Relaxed structures from a DFT study of an O vacancy near the interface of Al2O3 on In-terminated InAs(001)

They can include metastable forms and reference structures, such as a clean host or a free molecule. Learned potentials proposed many of the starting structures, and made any amorphous part.

A periodic cell (Al62As40H2In48O103, charge +1, net moment 1 μB), relaxed in HSE06:
255
Lattice="12.2171 0 0 0 12.2171 0 -0.1269 -0.2775 28.9809" pbc="T T T"
O 10.097 9.694 0.002
In 3.383 5.392 0.079
In 9.321 11.674 0.095
In 2.704 0.121 0.312
In 8.915 6.068 0.523
In 6.318 8.79 0.543
In 6.168 2.892 0.61
In 11.928 9.019 0.709
As 1.462 4.177 1.481
As 10.713 1.169 1.729
As 4.488 7.301 1.662
As 1.524 10.525 1.829
As 4.426 1.395 1.869
As 7.583 10.629 1.864
As 7.588 4.477 2.092
As 10.644 7.269 2.087
In 9.219 2.781 3.285
In 0.104 5.711 3.316
In 3.053 8.897 3.274
In 2.921 2.942 3.358
In 9.089 9.014 3.361
In 0.001 12.033 3.41
In 5.995 12.046 3.375
In 5.964 5.981 3.469
As 7.591 1.348 4.836
As 1.518 7.385 4.817
As 1.492 1.363 4.912
As 10.708 4.297 4.86
As 4.458 4.407 4.928
As 7.568 7.496 4.902
As 4.516 10.448 4.852
As 10.652 10.497 4.89
In 9.129 5.893 6.321
In 6.06 2.866 6.385
In 12.172 8.913 6.365
In 6.066 8.998 6.445
In 3.017 12.009 6.386
In 9.093 12.028 6.396
In 12.166 2.826 6.467
In 2.988 5.945 6.48
As 4.538 1.326 7.913
As 7.589 4.41 7.888
As 10.623 7.402 7.897
As 1.464 10.488 7.878
As 10.596 1.332 7.951
As 1.45 4.388 7.966
As 4.56 7.46 7.964
As 7.572 10.535 7.965
In 2.999 2.848 9.446
In 9.099 8.947 9.432
In 3.04 9.042 9.425
In 12.145 12.004 9.419
In 9.077 2.893 9.458
In 6.077 5.9 9.481
In 12.095 5.871 9.483
In 6.055 12.073 9.509
As 1.506 7.439 10.83
As 10.625 10.496 10.938
As 1.422 1.344 10.963
As 7.561 1.424 11.031
As 4.535 4.34 10.98
As 7.594 7.436 11.003
As 4.493 10.578 11.02
As 10.576 4.355 11.069
In 0.03 8.961 12.34
In 2.962 5.916 12.389
In 2.973 -0.064 12.55
In 6.031 8.982 12.481
In 9.113 12.056 12.456
In 12.108 2.784 12.572
In 6.016 2.887 12.638
In 9.112 5.958 12.611
As 4.373 7.497 13.895
As 10.829 7.487 13.9
As 7.497 10.628 13.922
As 1.434 4.417 13.976
As 1.413 10.542 13.951
As 10.645 1.198 14.175
As 4.456 1.378 14.213
As 7.461 4.514 14.187
In 9.214 9.142 15.168
In 8.759 2.562 15.365
In 3.174 3.274 15.535
In 0.006 5.947 15.538
In 2.932 9.138 15.515
In 5.717 6.009 15.607
H 8.262 7.69 15.664
In 12.017 11.645 15.695
In 5.897 11.865 15.7
O 7.19 1.318 16.005
O 4.723 10.086 16.117
O 10.989 9.904 16.274
O 3.998 5.013 16.494
O 10.895 5.168 16.783
O 6.369 7.553 16.895
O 1.373 6.718 17.017
O 3.743 7.708 17.143
O 1.137 0.086 17.224
Al 5.144 8.758 17.208
O 8.25 9.83 17.233
O 2.375 2.626 17.357
O 8.902 2.672 17.411
O 1.72 9.639 17.492
Al 3.02 6.097 17.561
O 9.725 7.766 17.627
Al 7.929 8.088 17.575
Al 7.242 1.363 17.773
O 11.447 1.84 17.816
Al 9.797 5.989 17.769
O 5.996 0.072 17.923
Al 0.909 1.699 17.94
O 8.162 5.361 17.85
Al 10.749 9.206 17.87
Al 1.334 8.083 18.159
O 8.645 0.473 18.445
Al 1.822 11.163 18.383
Al 8.64 10.963 18.498
Al 8.197 3.792 18.559
O 5.632 9.617 18.62
Al 9.961 1.78 18.707
O 6.71 2.797 18.746
O 10.403 10.681 18.793
O 3.386 11.505 18.924
Al 2.919 3.162 18.973
O 2.605 4.904 18.963
O 11.998 8.479 18.957
Al 5.06 11.249 18.967
O 7.512 7.734 19.297
O 2.414 7.387 19.362
O 5.519 5.148 19.452
O 10.055 5.952 19.508
O 1.581 2.151 19.61
O 9.206 3.085 19.848
Al 6.367 6.53 19.917
O 8.005 10.216 19.912
O 0.748 11.571 19.879
O 4.212 2.68 20.103
Al 5.789 3.562 20.059
Al 11.152 11.555 20.133
Al 6.542 9.178 20.184
O 10.587 0.979 20.309
Al 1.96 5.734 20.446
O 0.246 6.227 20.411
O 5.259 7.842 20.417
O 11.542 3.428 20.528
Al 11.148 5.077 20.547
Al 3.551 7.945 20.584
Al 11.609 7.856 20.61
O 5.508 10.846 20.743
Al 9.078 6.631 20.868
O 9.863 8.196 20.978
Al 0.84 2.84 21.05
O 7.469 6.106 21.254
O 2.945 9.456 21.262
Al 1.491 0.002 21.407
Al 10.072 2.44 21.361
Al 8.896 9.786 21.4
O 10.578 10.588 21.511
O 3.248 0.152 21.623
O 6.673 3.62 21.598
O 1.755 4.248 21.587
O 3.097 6.546 21.553
O 5.879 1.141 21.696
Al 4.189 1.709 21.662
O 10.115 5.525 21.88
O 7.333 8.874 21.944
Al 4.045 10.726 21.9
O 0.789 1.454 22.126
O 0.195 8.328 22.073
O 8.239 11.278 22.204
Al 6.555 11.771 22.185
O 8.74 1.741 22.344
Al 1.61 9.398 22.511
O 0.804 10.987 22.462
Al 7.052 2.21 22.624
Al 7.087 5.17 22.717
O 3.792 2.765 22.962
O 10.939 3.062 22.979
Al 4.049 6.44 23.011
O 5.294 5.195 23.058
Al 11.37 10.895 23.078
O 5.337 10.963 23.137
O 4.825 7.95 23.259
Al 8.943 0.22 23.385
Al 1.608 4.563 23.396
O 0.209 5.568 23.425
Al 6.543 8.208 23.394
O 10.801 0.337 23.463
O 8.447 4.361 23.548
Al 10.474 4.916 23.56
O 2.981 10.485 23.611
Al 12.026 1.768 23.672
O 7.162 0.581 23.804
Al 0.103 7.338 23.787
O 1.761 8.315 23.842
O 7.25 6.661 23.945
Al 4.783 3.755 23.958
O 2.902 5.626 24.134
O 6.328 2.853 24.211
O 10.525 6.725 24.206
O 1.085 3.132 24.301
O 11.225 9.767 24.385
Al 4.273 11.359 24.426
O 8.946 11.173 24.766
O 6.592 9.115 24.993
Al 2.654 9.274 25.046
O 4.537 0.715 25.058
Al 8.346 3.649 25.141
O 0.493 0.939 25.311
Al 6.473 1.282 25.328
O 10.062 4.219 25.396
O 4.471 4.446 25.609
O 0.389 7.516 25.61
Al 7.515 10.529 25.567
Al 7.233 6.365 25.708
Al 10.103 10.188 25.733
Al 3.629 6.071 25.822
O 3.481 7.886 25.823
O 4.255 10.215 25.757
O 8.196 2.004 25.892
Al 1.285 2.467 25.918
Al 10.407 6.85 25.915
Al 5.162 8.501 26.09
O 1.478 10.228 26.064
O 7.226 4.612 26.182
O 5.604 6.783 26.284
O 6.495 11.769 26.274
O 8.698 6.998 26.453
Al 0.074 9.12 26.491
Al 0.589 11.801 26.471
Al 4.106 1.361 26.646
O 10.548 8.514 26.569
O 2.751 2.32 26.746
O 5.661 2.197 26.755
Al 5.66 3.971 26.789
O 8.544 9.923 26.835
O 11.385 10.839 26.786
Al 10.913 4.068 26.92
O 0.248 3.254 27.087
O 11.433 5.789 27.068
Al 0.811 6.634 27.077
Al 5.152 10.971 27.12
O 2.406 5.823 27.18
Al 8.708 1.813 27.574
Al 9.03 8.455 27.701
O 5.546 9.363 27.685
O 4.073 -0.057 27.758
O 10.15 2.724 27.851
O 0.995 0.396 28.026
O 0.635 8.167 27.98
H 9.329 4.938 28.101
O 5.065 4.215 28.429
O 7.576 1.532 28.793
O 7.9 7.586 28.817
In 12.081 2.09 28.87

A periodic cell (Al62As40H2In48O103), relaxed in HSE06:
255
Lattice="12.2171 0 0 0 12.2171 0 -0.1269 -0.2775 28.9809" pbc="T T T"
In 3.393 5.432 0.121
In 2.691 0.155 0.304
In 8.902 6.075 0.577
In 6.38 8.876 0.596
In 6.143 3.013 0.719
In 11.903 9.051 0.732
As 1.447 4.208 1.49
As 4.519 7.365 1.675
As 10.647 1.133 1.766
As 1.505 10.572 1.845
As 7.711 10.774 1.767
As 4.412 1.426 1.884
As 10.623 7.318 2.13
As 7.593 4.546 2.21
In 9.262 2.801 3.301
In 0.113 5.756 3.321
In 3.053 8.945 3.273
In 9.069 9.12 3.341
In 6.042 12.043 3.32
In 2.91 2.979 3.365
In 0 12.122 3.43
In 5.959 6.07 3.527
As 7.586 1.379 4.833
As 1.523 7.43 4.83
As 4.532 10.497 4.846
As 4.454 4.447 4.943
As 10.716 4.353 4.885
As 7.588 7.583 4.927
As 10.665 10.545 4.905
As 1.51 1.408 4.953
In 9.134 5.947 6.322
In 6.066 2.899 6.377
In 12.171 8.952 6.368
In 3.04 12.046 6.39
In 9.09 12.067 6.391
In 12.167 2.873 6.48
In 2.985 5.982 6.488
In 6.062 9.054 6.457
As 4.552 1.363 7.928
As 7.593 4.448 7.887
As 10.628 7.442 7.916
As 1.474 10.524 7.883
As 10.596 1.367 7.959
As 1.454 4.425 7.987
As 4.564 7.497 7.973
As 7.576 10.579 7.984
In 9.098 8.981 9.438
In 3.039 9.072 9.428
In 12.147 12.033 9.415
In 3.002 2.876 9.45
In 9.075 2.925 9.455
In 6.078 5.928 9.478
In 12.092 5.903 9.493
In 6.061 12.108 9.521
As 1.508 7.467 10.84
As 10.629 10.525 10.945
As 1.424 1.368 10.969
As 7.567 1.455 11.045
As 4.54 4.366 10.987
As 7.595 7.459 11.01
As 4.495 10.604 11.028
As 10.576 4.377 11.078
In 0.03 8.986 12.343
In 2.959 5.933 12.389
In 6.027 9 12.482
In 9.114 12.078 12.461
In 2.972 -0.044 12.552
In 12.106 2.801 12.574
In 6.016 2.909 12.643
In 9.109 5.976 12.613
As 4.373 7.507 13.898
As 10.835 7.499 13.9
As 7.499 10.64 13.924
As 1.435 4.43 13.981
As 1.415 10.559 13.957
As 10.647 1.212 14.185
As 4.456 1.393 14.219
As 7.462 4.528 14.196
In 9.211 9.144 15.164
In 8.757 2.572 15.369
In 3.171 3.283 15.542
In 0.004 5.955 15.542
In 2.929 9.142 15.515
In 5.709 6.011 15.609
H 8.268 7.687 15.664
In 12.011 11.648 15.698
In 5.892 11.87 15.697
O 7.19 1.322 16.005
O 4.72 10.09 16.117
O 10.994 9.897 16.27
O 3.995 5.018 16.505
O 10.89 5.168 16.78
O 6.369 7.556 16.889
O 1.372 6.715 17.024
O 3.742 7.709 17.143
O 1.137 0.083 17.225
Al 5.142 8.759 17.204
O 8.253 9.826 17.223
O 2.373 2.621 17.361
O 8.903 2.668 17.416
O 1.72 9.634 17.497
Al 3.018 6.1 17.579
O 9.724 7.759 17.632
Al 7.929 8.086 17.574
Al 7.244 1.358 17.772
O 11.447 1.836 17.815
Al 9.791 5.982 17.774
O 5.997 0.069 17.921
Al 0.907 1.694 17.943
O 8.158 5.35 17.85
Al 10.752 9.198 17.865
Al 1.337 8.079 18.165
O 8.646 0.466 18.442
Al 1.825 11.16 18.383
Al 8.643 10.956 18.492
Al 8.194 3.785 18.567
O 5.641 9.616 18.611
Al 9.961 1.774 18.709
O 6.708 2.787 18.747
O 10.407 10.679 18.777
O 3.391 11.505 18.915
Al 2.916 3.151 18.98
O 2.601 4.891 18.97
O 11.997 8.47 18.956
Al 5.065 11.244 18.966
O 7.511 7.719 19.292
O 2.421 7.371 19.359
O 5.519 5.134 19.452
O 10.046 5.932 19.512
O 1.578 2.141 19.613
O 9.204 3.074 19.852
Al 6.369 6.516 19.916
O 8.01 10.193 19.896
O 0.751 11.564 19.874
O 4.209 2.667 20.108
Al 5.786 3.547 20.063
Al 11.155 11.547 20.121
Al 6.541 9.166 20.177
O 10.588 0.969 20.304
O 0.241 6.211 20.403
O 5.257 7.829 20.395
O 11.54 3.413 20.529
Al 1.952 5.713 20.454
Al 11.144 5.061 20.55
Al 11.609 7.844 20.609
Al 3.553 7.923 20.595
O 5.508 10.833 20.736
Al 9.076 6.613 20.878
O 9.862 8.177 20.98
Al 0.835 2.823 21.057
O 7.466 6.089 21.259
O 2.945 9.441 21.25
Al 1.492 -0.014 21.408
Al 10.07 2.425 21.367
Al 8.893 9.77 21.391
O 10.578 10.569 21.484
O 3.248 0.134 21.621
O 6.682 3.604 21.591
O 1.746 4.231 21.593
O 3.095 6.519 21.552
O 5.873 1.128 21.696
Al 4.184 1.696 21.672
O 10.113 5.505 21.887
O 7.331 8.857 21.935
Al 4.046 10.706 21.895
O 0.788 1.435 22.127
O 0.207 8.313 22.059
O 8.237 11.27 22.174
Al 6.553 11.761 22.193
O 8.739 1.721 22.34
Al 1.616 9.38 22.508
O 0.805 10.968 22.454
Al 7.052 2.196 22.622
Al 7.086 5.146 22.726
O 3.775 2.757 22.963
O 10.939 3.039 22.981
Al 4.044 6.407 23.014
O 5.292 5.166 23.062
O 5.336 10.934 23.131
Al 11.366 10.866 23.051
O 4.819 7.924 23.207
Al 8.942 0.195 23.376
O 10.8 0.306 23.448
Al 1.607 4.538 23.411
O 0.212 5.553 23.427
Al 6.531 8.184 23.381
O 8.445 4.333 23.561
Al 10.482 4.898 23.567
O 2.98 10.454 23.605
Al 12.024 1.741 23.678
O 7.161 0.548 23.795
Al 0.106 7.329 23.806
O 1.766 8.289 23.83
O 7.245 6.642 23.941
Al 4.775 3.73 23.973
O 2.904 5.597 24.142
O 6.314 2.82 24.189
O 10.536 6.705 24.213
O 1.074 3.108 24.312
O 11.209 9.693 24.311
Al 4.273 11.321 24.426
O 8.945 11.112 24.717
O 4.522 0.678 25.038
O 6.564 9.092 24.972
Al 2.645 9.243 25.05
Al 8.362 3.623 25.165
O 0.476 0.91 25.304
Al 6.488 1.27 25.326
O 10.073 4.228 25.402
Al 7.506 10.5 25.532
O 4.476 4.422 25.622
O 0.439 7.497 25.625
Al 7.22 6.331 25.706
Al 10.1 10.094 25.661
Al 3.642 6.046 25.839
O 3.488 7.862 25.812
O 4.245 10.189 25.764
O 8.203 1.974 25.877
Al 1.27 2.433 25.932
Al 10.386 6.777 25.923
Al 5.161 8.483 26.107
O 1.469 10.195 26.065
O 7.217 4.585 26.173
O 5.596 6.762 26.278
O 6.495 11.737 26.257
O 8.687 6.947 26.457
O 10.558 8.451 26.542
Al 0.08 9.073 26.523
Al 0.569 11.768 26.463
Al 4.104 1.328 26.627
O 5.639 2.172 26.71
O 2.741 2.27 26.741
O 11.368 10.777 26.729
Al 5.666 3.93 26.809
O 8.543 9.832 26.756
Al 10.923 4.037 26.93
O 0.255 3.227 27.108
O 11.443 5.76 27.071
Al 0.816 6.61 27.098
Al 5.153 10.952 27.121
O 2.419 5.816 27.2
Al 8.718 1.712 27.595
Al 9.034 8.413 27.69
O 5.557 9.35 27.689
O 4.072 -0.078 27.756
O 10.14 2.718 27.837
O 0.95 0.361 28.019
O 0.622 8.139 28.013
H 9.351 4.945 28.174
O 5.051 4.233 28.433
In 9.315 11.457 28.628
O 7.507 1.823 28.763
O 7.904 7.586 28.826
In 11.998 2.059 28.897
O 9.975 9.437 28.918

A periodic cell (Al62As40H2In48O104), relaxed in r2SCAN:
256
Lattice="12.2171 0 0 0 12.2171 0 -0.1269 -0.2775 28.9809" pbc="T T T"
In 3.295 5.43 0.043
In 2.671 0.126 0.294
In 6.315 8.756 0.466
In 6.121 2.966 0.649
In 8.98 6.144 0.584
In 11.947 8.973 0.561
In 9.274 11.78 0.613
As 1.38 4.187 1.459
As 4.47 7.316 1.638
As 1.458 10.555 1.793
As 10.725 1.329 1.884
As 4.375 1.444 1.862
As 7.422 10.585 1.975
As 7.566 4.571 2.1
As 10.617 7.413 2.16
In 3.018 8.945 3.205
In 2.856 2.989 3.331
In 0.089 5.784 3.258
In 9.159 2.916 3.36
In 0.03 12.066 3.435
In 5.901 12.136 3.422
In 5.934 6.047 3.475
In 9.037 9.051 3.453
As 1.516 7.43 4.804
As 7.56 1.399 4.861
As 4.425 4.441 4.917
As 10.716 4.395 4.891
As 4.459 10.477 4.867
As 10.635 10.563 4.918
As 1.489 1.411 4.952
As 7.518 7.532 4.971
In 6.024 2.918 6.391
In 9.119 5.944 6.353
In 12.168 8.948 6.35
In 2.998 12.045 6.414
In 9.075 12.084 6.415
In 12.148 2.882 6.479
In 2.975 5.991 6.47
In 6.026 9.061 6.473
As 4.535 1.359 7.939
As 7.574 4.442 7.905
As 10.624 7.454 7.92
As 1.446 10.516 7.9
As 10.587 1.376 7.971
As 1.448 4.435 7.982
As 4.544 7.494 7.983
As 7.563 10.581 7.991
In 3.034 9.076 9.44
In 12.128 12.031 9.432
In 2.995 2.887 9.455
In 9.065 2.926 9.47
In 6.071 5.939 9.489
In 12.097 5.918 9.499
In 9.099 8.992 9.45
In 6.055 12.112 9.538
As 1.508 7.484 10.859
As 1.423 1.366 10.962
As 4.537 4.377 10.994
As 7.595 7.468 11.018
As 10.635 10.514 10.978
As 4.499 10.599 11.046
As 7.578 1.444 11.064
As 10.582 4.378 11.073
In 2.969 5.954 12.406
In 0.072 9.017 12.399
In 6.025 8.991 12.513
In 9.136 12.08 12.494
In 2.945 -0.067 12.554
In 12.12 2.806 12.572
In 6.031 2.924 12.637
In 9.123 5.983 12.604
As 4.378 7.506 13.945
As 10.889 7.453 13.903
As 1.436 4.447 13.977
As 1.418 10.595 14.042
As 7.533 10.612 13.95
As 10.715 1.197 14.196
As 4.429 1.422 14.173
As 7.495 4.532 14.184
In 9.306 9.131 15.137
In 8.831 2.585 15.322
In 3.171 3.303 15.527
In 0.04 5.947 15.602
In 5.758 5.983 15.62
In 2.929 9.139 15.589
In 5.875 11.92 15.589
H 8.348 7.685 15.653
O 7.246 1.334 15.902
In 12.061 11.711 15.869
O 4.728 10.124 16.157
O 11.1 9.879 16.26
O 4.011 5.027 16.49
O 6.459 7.555 16.839
O 11.1 5.046 16.958
O 1.444 6.816 16.991
O 3.85 7.716 17.224
Al 5.246 8.762 17.177
O 1.39 0.094 17.288
O 2.333 2.694 17.345
O 8.575 9.704 17.309
O 8.949 2.632 17.386
Al 8.05 7.952 17.546
Al 3.069 6.136 17.562
O 9.845 7.625 17.602
O 1.82 9.666 17.554
Al 7.251 1.394 17.671
O 8.239 5.314 17.722
O 5.899 0.199 17.766
O 11.449 1.578 17.751
Al 9.899 5.882 17.825
Al 10.669 9.209 17.84
Al 0.93 1.679 17.939
Al 1.314 8.131 18.191
O 8.585 0.439 18.411
Al 8.225 3.775 18.521
O 5.917 9.673 18.485
Al 8.75 10.948 18.53
Al 1.948 11.149 18.495
O 6.693 2.835 18.623
Al 9.954 1.698 18.694
O 10.51 10.741 18.774
Al 5.239 11.247 18.837
O 2.575 4.987 18.942
O 11.967 8.52 18.935
Al 2.86 3.245 18.965
O 3.541 11.25 19.233
O 5.501 5.202 19.321
O 7.571 7.681 19.271
O 2.357 7.474 19.436
O 1.528 2.204 19.584
O 9.933 5.827 19.587
O 9.16 2.993 19.823
Al 5.745 3.597 19.927
Al 6.336 6.558 19.892
O 8.157 10.169 19.926
O 0.811 11.607 19.88
O 4.17 2.74 20.053
Al 6.657 9.184 20.132
Al 11.213 11.531 20.175
O 10.6 0.948 20.304
O 5.26 7.939 20.299
Al 1.922 5.814 20.436
O 0.175 6.248 20.404
O 11.467 3.431 20.537
Al 11.104 5.088 20.638
Al 11.648 7.924 20.607
Al 3.558 7.997 20.639
O 5.745 10.95 20.578
Al 9.036 6.617 20.938
Al 0.786 2.87 21.03
O 9.901 8.147 21.025
O 7.406 6.082 21.243
O 3.024 9.538 21.32
Al 4.086 10.972 21.291
Al 1.465 0.071 21.432
Al 10.029 2.399 21.365
O 3.197 0.312 21.534
O 6.56 3.629 21.473
O 1.695 4.289 21.511
O 3.15 6.524 21.518
Al 8.928 9.75 21.461
O 10.591 10.563 21.547
O 5.827 1.203 21.747
Al 4.169 1.847 21.688
O 7.378 8.771 21.88
O 10.058 5.486 22.01
O 0.32 8.401 21.984
O 0.74 1.503 22.118
O 8.701 1.635 22.296
O 8.177 11.153 22.328
Al 6.489 11.823 22.286
O 0.824 11.027 22.414
Al 1.726 9.445 22.622
Al 7.062 2.353 22.661
Al 6.972 5.102 22.668
O 3.544 2.909 22.922
O 5.009 11.013 22.878
O 10.918 3.044 23.007
Al 3.997 6.451 23.041
O 5.233 5.169 23.072
Al 11.441 10.819 23.113
O 4.892 7.891 23.234
Al 6.606 8.105 23.339
Al 8.918 0.185 23.408
Al 1.693 4.489 23.352
O 0.298 5.577 23.398
O 10.812 0.262 23.484
O 8.028 3.915 23.461
Al 10.775 4.974 23.601
Al 12.012 1.731 23.687
O 1.919 8.031 23.683
O 7.107 0.496 23.814
Al 0.175 7.441 23.754
O 7.332 6.538 23.893
Al 4.635 3.76 23.983
O 2.611 10.33 23.965
O 2.933 5.532 24.147
O 5.997 2.658 24.176
O 11.653 9.462 24.215
O 1.039 3.14 24.301
O 10.696 6.798 24.275
Al 4.063 11.183 24.334
O 6.677 9.048 24.884
O 8.954 11.317 24.902
O 4.399 0.537 25.05
Al 8.332 3.614 25.14
Al 2.313 8.966 25.205
O 0.542 0.913 25.285
Al 6.368 1.208 25.295
O 10.004 4.318 25.265
Al 7.498 10.467 25.496
O 4.455 4.393 25.655
Al 7.227 6.331 25.681
O 0.715 7.761 25.738
O 4.411 10.133 25.689
Al 3.655 6.008 25.846
O 8.126 2.007 25.864
Al 1.288 2.452 25.901
O 3.472 7.811 25.876
Al 10.344 6.845 25.964
Al 5.142 8.489 26.002
Al 11.954 9.321 25.978
O 7.212 4.577 26.169
O 5.606 6.767 26.205
O 1.391 10.17 26.285
O 6.52 11.742 26.259
O 8.652 7.062 26.402
O 11.327 10.946 26.465
Al 9.659 11.227 26.52
Al 0.634 11.8 26.488
Al 4.041 1.257 26.617
O 5.589 2.103 26.753
O 2.714 2.258 26.788
Al 5.65 3.876 26.794
Al 10.901 4.1 26.814
O 11.517 5.763 26.854
O 10.708 8.354 26.852
O 8.448 9.961 26.901
O 0.171 3.188 27.02
O 2.407 5.684 27.109
Al 0.866 6.644 27.14
Al 5.163 10.929 27.063
Al 8.673 1.803 27.576
O 5.579 9.314 27.643
O 9.456 0.232 27.709
Al 9.104 8.562 27.724
O 4.032 -0.15 27.751
O 10.023 2.926 27.812
O 0.889 0.39 28.065
H 9.446 5.185 28.105
O 5.043 4.225 28.421
O 0.915 7.457 28.64
In 11.906 2.093 28.799
O 7.552 1.673 28.866
O 8.011 7.69 28.863
O 10.034 9.674 28.951
